Compound; Space group; Method; Remark; Result; lab value
tetragonal WO3(001)/orthorhombic MoO3(100) interface; -; r2SCAN+rVV10 with HSE06 band edges; -; "valence offset (film less substrate) 0.770 eV; conduction offset (film less substrate) -0.769 eV"; -
tetragonal SnO2(101)/hexagonal MoSe2(0001) interface; -; r2SCAN+rVV10 with HSE06 band edges; -; "valence offset (film less substrate) -2.42 eV; conduction offset (film less substrate) -0.969 eV"; -
Sn7In15Mg9BiN32(110) surface; Cm; DFT-r2SCAN; -; surface energy 1.56 J/m²; -
P4mm BaTiO3(100) on P63/mmc InSe(0001); -; r2SCAN+rVV10; -; "work of separation 0.338 J/m²; shortest distance across 2.98 Å; interface dipole 0.114 eV"; -
tetragonal Hf3Ge2(111)/hexagonal AlN(10-10) Schottky contact; -; r2SCAN+rVV10 with HSE06 band edges; this method failed a lab check: a barrier's change between two metals on one substrate; "electron barrier 2.06 eV; hole barrier 3.58 eV"; -
AlTe2Br4; I4/mmm; derived from HSE06 and from an estimate of the branch point (r2SCAN+rVV10); -; shifted height of the branch point above the conduction-band bottom 0.40 eV; -
I4mm BaSrTi2O6(110) [perovskite (100)] on C2/m Al2O3(100); -; r2SCAN+rVV10; -; "work of separation 2.06 J/m²; shortest distance across 1.93 Å; interface dipole -0.595 eV"; -
Ir(111) deposited on TiO2-ended cubic perovskite-type BaTiO3(001); -; r2SCAN+rVV10; -; spacing 2.11 Å; -
TiO2(100) (P4_2/mnm)/monoclinic MgWO4(010) interface; -; r2SCAN+rVV10 with HSE06 band edges; -; "valence offset (film less substrate) 0.240 eV; conduction offset (film less substrate) -1.20 eV"; -
hexagonal YCu5(0001)/tetragonal YPO4(110) Schottky contact; -; r2SCAN+rVV10 with HSE06 band edges; this method failed a lab check: a barrier's change between two metals on one substrate; "electron barrier 2.76 eV; hole barrier 5.11 eV"; -
interface of In0.375Al0.625P0.9375Sb0.0625 with ZnTe0.3125Se0.6875, pseudomorphic on GaAs(110); -; HSE06 + spin-orbit coupling; this method failed a lab check: barrier for electrons; electron barrier from the first layer into the second 0.130 eV; -
P63/mmc ZrNi3(0001) on Fm-3m ThO2(111); -; r2SCAN+rVV10; -; "shortest distance across 2.00 Å; interface dipole 1.60 eV"; -
NbN; I41md; DFT-r2SCAN; -; "density 8.17 g/cm³; cohesive energy 6.91 eV/atom"; "NbN (cubic, Fm-3m): density 8.47 g/cm³ (298 K); NbN (phase not stated): cohesive energy 7.52 eV per atom"
cubic Pt(111)/tetragonal Bi2MgO6(101) Schottky contact, fit 2; -; r2SCAN+rVV10 with HSE06 band edges; this method failed a lab check: a barrier's change between two metals on one substrate; "electron barrier -0.668 eV; hole barrier 1.74 eV"; -
C2/m CuAl(001) on F-43m AlSb(100), fit 2; -; r2SCAN+rVV10 with HSE06 band edges; this method failed a lab check: a barrier's change between two metals on one substrate; "electron barrier 1.20 eV; hole barrier 0.357 eV"; -
Fm-3m TiN(100) on Cmcm TiSi2(010), fit 2; -; r2SCAN+rVV10; -; "work of separation 1.87 J/m²; shortest distance across 1.99 Å; contact potential -1.03 eV"; -